P21/c HfO2 with 6.25% of the cations replaced by Te (stress-free, one quasi-random Hf30Te2O64 cell) was studied in GGA-PBEsol (remark: not checked against measurements), where its energy relative to the polar orthorhombic Pca2_1 phase equals -61.4 meV per formula unit.

Within r2SCAN+rVV10, orthorhombic antipolar ZrO2 (space group No. 61, Pbca) containing magnesium on 6.25% of its cation sites and charge-balancing oxygen vacancies on 3.12% of its O sites (stress-free, one quasi-random Zr30Mg2O62 cell) (remark: not checked against measurements) is found to have an energy relative to the polar orthorhombic Pca2_1 phase of -9.0 meV per formula unit.

Within r2SCAN+rVV10, antipolar o-ZrO2 (Pbca) containing 6.25 cation% Ge in successively filled adjacent cation layers perpendicular to [010] of the polar phase (stress-free, Zr30Ge2O64 cell) (remark: not checked against measurements) is found to have an energy relative to the polar orthorhombic Pca2_1 phase of 11.0 meV per formula unit.

Within r2SCAN+rVV10, 6.25 cat.% Y-doped tetragonal HfO2 (P42/nmc) with 1.56% compensating plus 3.12% uncompensated vacancies on the O sites (stress-free, one quasi-random Hf30Y2O61 cell) (remark: this method missed its lab check; an electronic state is unsure) is found to have an energy relative to the polar orthorhombic Pca2_1 phase of 24.2 meV per formula unit.

Within r2SCAN meta-GGA, (Al, Y)-codoped Hf0.5Zr0.5O2 in the antipolar Pbca structure (3.12% and 3.12% cation substitution, respectively, with compensating vacancies at 1.56% of O sites) (stress-free, one quasi-random Hf15Zr15AlYO63 cell) (remark: not checked against measurements) is found to have an energy relative to the polar orthorhombic Pca2_1 phase of -10.8 meV per formula unit.

tetragonal (P42/nmc) HfO2 with Al on 12.5% of the cation sites, Ti on 6.25% of the cation sites and compensating vacancies on 3.12% of the O sites (stress-free, one quasi-random Hf26Al4Ti2O62 cell) was studied in DFT-LDA (remark: the same calculation in r2SCAN+rVV10 missed its lab check; the polar phase is strongly distorted; the tetragonal cell is distorted, and is tetragonal only on average), where its energy relative to the polar orthorhombic Pca2_1 phase equals -47.0 meV per formula unit.

Within r2SCAN+rVV10, ZrO2 + 6.25 at.% Al + 6.25 at.% Ta (cation basis), orthorhombic Pbca, antipolar (stress-free, one quasi-random Zr28Al2Ta2O64 cell) (remark: not checked against measurements) is found to have an energy relative to the polar orthorhombic Pca2_1 phase of 7.5 meV per formula unit.

Within r2SCAN meta-GGA, antipolar orthorhombic (Pbca) HfO2 with Ba on 3.12% of the cation sites and compensating vacancies on 1.56% of the O sites (stress-free, one quasi-random Hf31BaO63 cell) (remark: not checked against measurements) is found to have an energy relative to the polar orthorhombic Pca2_1 phase of -17.4 meV per formula unit.

the tetragonal polymorph of HfO2 (P42/nmc) with 12.5% of its cations replaced by Al, one cation plane normal to the polar phase's b axis being filled before the adjacent one is started, and 3.12% of its O sites left vacant to balance the charge (stress-free, Hf28Al4O62 cell) was studied in HSE06 on r2SCAN+rVV10 geometries (remark: the same calculation in r2SCAN+rVV10 missed its lab check), where its energy relative to the polar orthorhombic Pca2_1 phase equals -6.9 meV per formula unit.

Within HSE06 on r2SCAN+rVV10 geometries, Ca-doped m-Hf0.5Zr0.5O2 (P21/c), 6.25 cat% Ca, with 3.12% compensating O vacancies (stress-free, one quasi-random Hf15Zr15Ca2O62 cell) (remark: not checked against measurements) is found to have an energy relative to the polar orthorhombic Pca2_1 phase of -53.0 meV per formula unit.

orthorhombic antipolar ZrO2 (space group No. 61, Pbca) containing strontium on 3.12% of its cation sites and charge-balancing oxygen vacancies on 1.56% of its O sites (stress-free, one quasi-random Zr31SrO63 cell) was studied in GGA-PBEsol (remark: not checked against measurements), where its energy relative to the polar orthorhombic Pca2_1 phase equals -10.6 meV per formula unit.

non-polar orthorhombic (Pbcn) HfO2 with Ce on 6.25% of the cation sites, with the dopants filling adjacent cation planes in turn, normal to the polar phase's c axis (stress-free, Hf30Ce2O64 cell) was studied in DFT-LDA (remark: not checked against measurements), where its energy relative to the polar orthorhombic Pca2_1 phase equals 118.1 meV per formula unit.

Within r2SCAN+rVV10, non-polar orthorhombic (Pbcn) HfO2 with Se on 6.25% of the anion sites (stress-free, Hf32O60Se4 cell) (remark: not checked against measurements) is found to have an energy relative to the polar orthorhombic Pca2_1 phase of -8.5 meV per formula unit.

Within GGA-PBEsol, monoclinic P21/c ZrO2 with 6.25% Y substitution on the cation sublattice and, on the O sublattice, 1.56% charge-compensating plus 1.56% uncompensated vacancies (stress-free, one quasi-random Zr30Y2O62 cell) (remark: not checked against measurements) is found to have an energy relative to the polar orthorhombic Pca2_1 phase of -38.2 meV per formula unit.

Within r2SCAN+rVV10, tetragonal (P42/nmc) HfO2 with Al on 12.5% of the cation sites, Ce on 6.25% of the cation sites and compensating vacancies on 3.12% of the O sites (stress-free, one quasi-random Hf26Al4Ce2O62 cell) (remark: this method missed its lab check; the tetragonal cell is distorted, and is tetragonal only on average) is found to have an energy relative to the polar orthorhombic Pca2_1 phase of -41.5 meV per formula unit.

Within HSE06 on r2SCAN+rVV10 geometries, (La,Al):Hf0.5Zr0.5O2, tetragonal P42/nmc, 6.25% La plus 6.25% Al cation-site substitution with compensating vacancies on 3.12% of O sites (stress-free, one quasi-random Hf14Zr14La2Al2O62 cell) (remark: the same calculation in r2SCAN+rVV10 missed its lab check; the polar phase is strongly distorted; the tetragonal cell is distorted, and is tetragonal only on average) is found to have an energy relative to the polar orthorhombic Pca2_1 phase of -32.3 meV per formula unit.

tetragonal (P42/nmc) Hf0.5Zr0.5O2 with Gd on 12.5% of the cation sites and Ta on 12.5% of the cation sites (stress-free, one quasi-random Hf12Zr12Gd4Ta4O64 cell) was studied in r2SCAN meta-GGA (remark: the same calculation in r2SCAN+rVV10 missed its lab check), where its energy relative to the polar orthorhombic Pca2_1 phase equals -5.0 meV per formula unit.

antipolar orthorhombic (Pbca) HfO2 with Zr on 75% of the cation sites, with the dopants filling adjacent cation planes in turn, normal to the polar phase's c axis (stress-free, Zr24Hf8O64 cell) was studied in HSE06 on r2SCAN+rVV10 geometries (remark: not checked against measurements), where its energy relative to the polar orthorhombic Pca2_1 phase equals -8.9 meV per formula unit.

Within GGA-PBEsol, monoclinic (P21/c) ZrO2 with In on 12.5% of the cation sites and compensating vacancies on 3.12% of the O sites (stress-free, one quasi-random Zr28In4O62 cell) (remark: not checked against measurements) is found to have an energy relative to the polar orthorhombic Pca2_1 phase of -46.8 meV per formula unit.

orthorhombic antipolar HfO2 (space group No. 61, Pbca) containing neodymium on 18.8% of its cation sites and charge-balancing oxygen vacancies on 4.69% of its O sites (stress-free, one quasi-random Hf26Nd6O61 cell) was studied in r2SCAN meta-GGA (remark: not checked against measurements; the polar phase is strongly distorted; the antipolar phase is strongly distorted), where its energy relative to the polar orthorhombic Pca2_1 phase equals 2.1 meV per formula unit.

Within HSE06 on r2SCAN+rVV10 geometries, monoclinic (P21/c) ZrO2 where Y and Gd occupy 6.25% and 6.25% of the cation sites and compensating vacancies occupy 3.12% of the O sites (stress-free, one quasi-random Zr28Y2Gd2O62 cell) (remark: not checked against measurements; a more distorted form of the stress-free polar phase is lower) is found to have an energy relative to the polar orthorhombic Pca2_1 phase of -52.0 meV per formula unit.

Within GGA-PBEsol, antipolar orthorhombic (Pbca) HfO2 with Y on 18.8% of the cation sites and compensating vacancies on 4.69% of the O sites (stress-free, one quasi-random Hf26Y6O61 cell) (remark: not checked against measurements; the polar phase is strongly distorted; a more distorted form of the stress-free antipolar phase is lower) is found to have an energy relative to the polar orthorhombic Pca2_1 phase of 4.0 meV per formula unit.

Within GGA-PBEsol, (Al,Si):HfO2, tetragonal P42/nmc, 6.25% Al plus 3.12% Si cation-site substitution with compensating vacancies on 1.56% of O sites (stress-free, one quasi-random Hf29Al2SiO63 cell) (remark: the same calculation in r2SCAN+rVV10 missed its lab check; the tetragonal cell is distorted, and is tetragonal only on average) is found to have an energy relative to the polar orthorhombic Pca2_1 phase of -24.3 meV per formula unit.

(Y, Ti)-codoped ZrO2 in the antipolar Pbca structure (12.5% and 6.25% cation substitution, respectively, with compensating vacancies at 3.12% of O sites) (stress-free, one quasi-random Zr26Y4Ti2O62 cell) was studied in HSE06 on r2SCAN+rVV10 geometries (remark: not checked against measurements; the polar phase is strongly distorted), where its energy relative to the polar orthorhombic Pca2_1 phase equals -2.0 meV per formula unit.